Crystal & Symmetry & Case & Theory & Remark & Result & experiment \\
\hline
Pb$_2$HfTiO$_6$ & R3m & - & SevenNet-0 (machine-learned potential) & - & lowest Γ-point phonon frequency excluding acoustic modes (imaginary reported as negative) -62.20 cm-1 & - \\
Ba$_2$OBr$_2$ & Ibam & - & r²SCAN & - & lowest Γ-point phonon frequency excluding acoustic modes (imaginary reported as negative) 57.45 cm-1 & - \\
SrMgTa2N4 & I-4m2 & - & PET-OMat-S (machine-learned potential) & - & lowest Γ-point phonon frequency excluding acoustic modes (imaginary reported as negative) -110.0 cm-1 & - \\
Tl2TeCl6 & Fm-3m & -1% uniaxial strain along [001] & PET-MAD-S 1.6 (machine-learned potential) & - & lowest Γ-point phonon frequency excluding acoustic modes (imaginary reported as negative) -43.25 cm-1 & - \\
AgCu$_2$Al & R3m & - & PET-OMAD-S (machine-learned potential) & - & lowest Γ-point phonon frequency excluding acoustic modes (imaginary reported as negative) 53.15 cm-1 & - \\
NaHS & P2$_1$/m & +3.6% shear strain between [001] and [010] & PBEsol & - & lowest Γ-point phonon frequency excluding acoustic modes (imaginary reported as negative) 76.28 cm-1 & - \\
ordered Ga$_{0.25}$Sc$_{0.75}$N & Pmm2 & - & PBE & - & lowest Γ-point phonon frequency excluding acoustic modes (imaginary reported as negative) -78.43 cm-1 & - \\
ordered GeS$_{0.5}$Se$_{0.5}$ & - & two-dimensional structure, +1% biaxial strain in its plane & r²SCAN & doubtful: it relaxed to a cell whose proportions differ from the given one's by over 8% & lowest Γ-point phonon frequency excluding acoustic modes (imaginary reported as negative) 40.12 cm-1 & - \\
RuTe2 & Pa-3 & - & PBE & - & lowest Γ-point phonon frequency excluding acoustic modes (imaginary reported as negative) 94.95 cm-1 & - \\
alpha-GeTe & R3m & - & PET-OMat-S (machine-learned potential) & - & lowest Γ-point phonon frequency excluding acoustic modes (imaginary reported as negative) 97.53 cm-1 & - \\
HfMoCo$_2$Si$_2$ & Pmc2$_1$ & - & SevenNet-0 (machine-learned potential) & - & lowest Γ-point phonon frequency excluding acoustic modes (imaginary reported as negative) 90.68 cm-1 & - \\
Hf$_2$GeO$_6$ & P$\bar{3}$m1 & - & MACE-MPA-0 (machine-learned potential) & - & lowest Γ-point phonon frequency excluding acoustic modes (imaginary reported as negative) -89.50 cm-1 & - \\
Tl$_3$AsSe$_3$ & R3m & - & revPBE & - & lowest Γ-point phonon frequency excluding acoustic modes (imaginary reported as negative) 24.57 cm-1 & - \\
PbF2 & Fm-3m & - & PBE & - & lowest Γ-point phonon frequency excluding acoustic modes (imaginary reported as negative) 94.28 cm-1; mean clamped-ion dielectric constant 3.283; directionally averaged long-wavelength refractive index 1.812; birefringence Δn (n$_e$ − n$_o$) 0.000 & electronic permittivity = 2.9 (fluorite, approximate value), refractive index = 1.7649 (cubic, single crystal, at 600 nm) \\
BaSrNCl & R3m & on the lattice of BaSrNBr & PBE & - & lowest Γ-point phonon frequency excluding acoustic modes (imaginary reported as negative) 68.26 cm-1 & - \\
Ti$_3$GaN$_4$ & Pm$\bar{3}$m & - & PBE & - & lowest Γ-point phonon frequency excluding acoustic modes (imaginary reported as negative) 162.5 cm-1 & - \\